Simulation summary

DFT (PBEsol) run on Ga3AlBa4O10 [Fmm2, orthorhombic] finished: formation energy = -2.41 eV per atom
SevenNet-l3i5 (machine-learned potential) run on GaCuS2 [P6_3/mmc, hexagonal] finished: formation energy = -0.37 eV per atom